First-principles data

* Cs2GeSeTe in P21/m, no. 11: MGGAC theoretical E_gap 1.38 eV
* CsPrS2 (11-20) surface in R-3m, no. 166, thickness t = 8.4 Å: PBEsol+SOC magnetic moment 0.49 μB/atom
* KNaRu2O6 in C2/c, no. 15, Ba_K, site fraction 1/4: PBEsol (remark: not the ground state; doubtful) substitution energy E_sub -2.34 eV
* CoNi7Ge4 in Pm, no. 6, neutral Va_Ge (site 2 of 4), periodic cell with 24 atoms: PBEsol near-Fermi-level density of states (DOS, window half-width ≈ 0.4 eV) 0.737 states/eV per atom
* MgPt5As in P4/mmm, no. 123, Cd_Mg, site fraction 1/4: AM05 (remark: doubtful: it includes the strain energy of another functional's geometry) substitution energy E_sub 1.65 eV
* Al2AsSb in R-3m, Sn substituting for Sb, 1 in 13: AM05 near-Fermi-level density of states (DOS, window half-width ≈ 0.4 eV) 0.356 states/eV per atom
* La5Cu4Zn (110) surface in P4/mmm, no. 123, thickness t = 10.2 Å: r²SCAN+D4 WF 2.80 eV
* InGaAl4Sb6 in Pm, no. 6, neutral Va_In, periodic cell with 48 atoms: LDA (remark: doubtful) M_tot per cell 0.000 μB, largest on-site spin moment 0.000 μB
* Ba4ZnIn2 in I4/mmm, no. 139, Mg_Zn, site fraction 1/4: HSEsol near-Fermi-level density of states (DOS, window half-width ≈ 0.4 eV) 0.771 states/eV per atom
* Al2MnWO8 in Cmmm, no. 65: PBEsol+DMFT largest local d moment surviving at long times in the paramagnet 2.949 μB, maximum equal-time d-shell moment 3.151 μB
* ScZrZn2 in Fm-3m, no. 225, neutral Zn_Sc, periodic cell with 32 atoms: HSE06 near-Fermi-level density of states (DOS, window half-width ≈ 0.4 eV) 0.559 states/eV per atom
* Ta3Se4 (11-20) surface in P63/m, no. 176, thickness t = 10.0 Å: r2SCAN theoretical E_gap 0.00 eV
* InGa5Te4S2 in Cm, no. 8, nanosheet, 2-layer: r²SCAN+D3(BJ) (remark: doubtful) EA 3.91 eV
* WRh in Pmma, no. 51: rev-vdW-DF2 near-Fermi-level density of states (DOS, window half-width ≈ 0.2 eV) 0.720 states/eV per atom, Fermi velocity averaged over the Fermi surface 5.285 10⁵ m/s
* ordered NbW0.5Mo0.5 in F-43m, no. 216, neutral Nb_Mo, periodic cell with 32 atoms: PBEsol near-Fermi-level density of states (DOS, window half-width ≈ 0.4 eV) 0.685 states/eV per atom
* Ba3Ag2Sn2 in C2/m, (001) surface, 7.8 Å film: r2SCAN surface energy γ 0.61 J/m²
* CrB-type ScSi, Be_Si, dopant: Be, 8.33%: vdW-DF3-opt1 near-Fermi-level density of states (DOS, window half-width ≈ 0.4 eV) 0.567 states/eV per atom
* Ca5Pd4Au in P4/mmm, no. 123: PET-OMAD-S (machine-learned potential) C44 28.52 GPa, VRH Poisson's ratio 0.333, longitudinal sound speed in the polycrystalline material 3.701 km s⁻¹, polycrystalline transverse sound velocity 1.853 km s⁻¹, Θ_D (elastic) 223.5 K
* NiPdPt2Bi4 in P2/m, no. 10: PBEsol V/N 21.6 Å³ per atom
* MgCdZnSe3 in Imm2, (010) surface, 4.2 Å film: PBEsol ionisation energy 5.92 eV
* HfZr2MoC4 (010) surface in C2/m, no. 12, thickness t = 4.8 Å: r2SCAN WF 3.56 eV
* Cs2CdGeTe4 in I-42m: r²SCAN+D3(BJ) orientationally averaged effective hole mass (harmonic average) 0.547 m_e
* ScZrRu2 (110) surface in Fm-3m, no. 225, thickness t = 4.5 Å: SevenNet-0 (machine-learned potential) surface energy γ 1.54 J/m²
* ZrIr2 in I41/amd, no. 141, Ta_Zr, site fraction 1/8: HISS near-Fermi-level density of states (DOS, window half-width ≈ 0.4 eV) 0.376 states/eV per atom
* Au5Cu6Zn in Immm, no. 71: HISS near-Fermi-level density of states (DOS, window half-width ≈ 0.4 eV) 0.222 states/eV per atom
* MoGaO4 in I41md, no. 109: r2SCAN a-axis lattice constant 6.400 angstrom, unit-cell edge length c 6.215 angstrom, ρ 5.993 g cm⁻³, nearest-neighbor distance averaged over all atoms 1.902 angstrom, shortest interatomic distance d_min 1.887 angstrom
* MgRuIrGe (110) surface in F-43m, no. 216, thickness t = 6.4 Å: MS1 WF 4.40 eV
* CeIrIn5 in P4/mmm, no. 123, Sn_In (12-fold site), site fraction 1/20: PBEsol+SOC near-Fermi-level density of states (DOS, window half-width ≈ 0.4 eV) 1.067 states/eV per atom, M_tot per cell 2.743 μB, largest on-site spin moment 0.513 μB, maximum absolute local orbital moment 0.362 μB
* Ag3Br5 in C2/m: HSE06 (remark: doubtful: it includes the strain energy of another functional's geometry) ΔH_f -0.35 eV per atom
* In4GaP4As (010) surface in Imm2, no. 44, thickness t = 4.1 Å: HSE06 theoretical minimum vertical band gap 2.061 eV
* ScAgGa (100) surface in Immm, no. 71, thickness t = 4.5 Å: r²SCAN+D3(BJ)-ATM theoretical E_gap 0.00 eV
* La2Hf3O9 in I23, In substituting for Hf, 1 in 6: HSE06 theoretical largest E_g near the Fermi energy 2.400 eV, theoretical energy gap between occupied and unoccupied states 1.823 eV, M_tot per cell 1 μB, largest on-site spin moment 0.430 μB